the reaction Al(EtCp)Cl2* → AlCl2* + (EtCp)* on Al/Ni-terminated NiAl(110) by rev-vdW-DF2 (remark: this method missed its lab check; the saddle has no imaginary mode on a rigid slab) → reaction barrier measured from the adsorbed reactant 0.34 eV, energy of the activated complex relative to the reactant in the gas phase -1.39 eV
SiO2 glass with six Si atoms per OH group (represented by Si36O75H6), reaction Si-O + H2O → Si-OH + H-O of one molecule with one Si-O bond, lowest found in a search over such bonds by PBE0-D3(BJ) on r2SCAN+rVV10 geometries (remark: barely checked against measurements; the glass is a bond-switching model; probably about 0.2 eV too low, to judge by coupled cluster on molecules) → transition-state energy relative to the gas-phase molecule and pristine glass 0.38 eV
gas-phase abstraction Al(CH3CH(CH3)O)(CH3)2 + CH3 → Al(CH3C(CH3)O)(CH3)2 + CH4 by r2SCAN-D4//ωB97X-D3(BJ) → reaction enthalpy ΔHr (298 K) -57.0 kJ/mol
bond scission in adsorbed NHNH to give 2 NH* on W(110) by r2SCAN+rVV10//rev-vdW-DF2 (remark: not checked against measurements) → surface reaction energy ΔE, each adsorbate in its own cell -2.78 eV
Si(100) (2×1) reconstructed surface with every dimer atom capped by one H, reaction Si-H* + MoO2Cl2 → Si-MoO2Cl* + HCl (with one of its O inserted into a bond of the surface), 1.18 nm² cell by HSE06-D3(BJ)//r2SCAN+rVV10 with a ωB97M-V cluster correction (remark: not checked against measurements; a structure isn't fully relaxed; other bonds change too) → reaction energy from the separated reactants to the separated products -0.28 eV, desorption energy of the gaseous by-product 0.55 eV
bare (111) face of copper, reaction [C2H5S]* + HfCp(NMe2)3 → NMe2* + [C2H5S]Hf(C5H5)(NMe2)2 (HfCp(NMe2)3 = (cyclopentadienyl)tris(dimethylamido)hafnium) at a full inhibitor layer of ethanethiol (bound by EtSH → C2H5S* + ½ H2; 6.1 per nm²), 1.48 nm² cell by optB88-vdW//r2SCAN+rVV10 (remark: not checked against measurements; a higher saddle may lie on the way; a surface atom is drawn up, over an unknown barrier; an inhibitor lifts off the surface, over an unknown barrier; an unconfirmed saddle) → ΔETS (vs. separated reactants) 1.54 eV, transition-state energy relative to the adsorbed state 2.25 eV
reaction Ru(EtCp)2* + O* → Ru(EtCp)* + cyclo[C(CH2CH3)(O)CHCHCHCH]* on Ru(0001) by RPBE//rev-vdW-DF2 (remark: this method puts whole depositions too far uphill) → surface reaction energy ΔE, each adsorbate in its own cell -0.30 eV
YAl3N4 in Cm, no. 8, substitutional Ga on the Al site (Ga_Al), an ordered alloy, on the 2a site with 4 N neighbours at a mean 1.96 Å by DD-RSH-CAM (remark: this charge state isn't settled) → nearest-neighbor Ga-N distance (charge state +1) 1.96 Å, magnitude of the Ga displacement from its lattice site for defect charge +1 0.13 Å, nearest-neighbor Ga-N distance (charge state 0) 1.97 Å, magnitude of the Ga displacement from its lattice site for defect charge 0 0.01 Å
unmodified TiN (100) surface, ordered monolayer of the phosphonic acid C6H7O3P (R-PO(OH)2 → RPO3H* + ½ H2, R = phenyl), 4.48 molecules per nm², 2 per cell by rev-vdW-DF2 → average number of bonds formed with the substrate 2 per molecule, mean molecule–substrate oxygen–titanium bond distance 2.07 Å
Si substituting for Ti at the coincidence interface of C54 TiSi2(001) with Si-terminated 3C-SiC(111), one antisite atom per 0.59 nm², matched at 3:7 surface cells, rotated by 10.7°, SiC strained by 1.6% and 1%, with a the shortest axis and c the longest by DFT (PBEsol) (remark: not checked against measurements; an idealized interface, with no sites tried inside the SiC; the antisite atom relaxes over 1 Å off that site) → impurity segregation energy at the most favourable site with respect to a substitutional lattice site in bulk TiSi2 (negative = exothermic) -2.33 eV
amorphous InZnO_x (In/Zn = 1/5), O atom (bonded to 1 In and 3 Zn; to 1 In and 4 Zn without the defect; 2.55 Å from the defect) at an O vacancy (charge +2; the missing O was bonded to 2 In and 2 Zn; nearest metals In at 1.8 Å, Zn at 2.2 Å, Zn at 2.5 Å, In at 2.9 Å and Zn at 3.2 Å) by r2SCAN meta-GGA (remark: not checked against measurements; a learned potential made the glass; without the cell's charged background, about 0.2 eV higher per unit of positive charge; with the core hole its sign may differ) → initial-state O 1s core-level binding energy shift relative to the O average in the defect-free film 0.25 eV, initial-state ΔBE(O 1s) vs. the same atom without the defect 0.18 eV
model native oxide of W: a-WO3, 4.1 OH nm⁻², reaction O-H* + HfCp2Cl2 → O-Hf(C5H5)Cl2* + CpH (HfCp2Cl2 = dichlorobis(cyclopentadienyl)hafnium), 1.46 nm² cell by r2SCAN+rVV10 (remark: one patch of a glass that a learned potential made) → length of the Hf-O bond created by the reaction, measured in the product 1.99 Å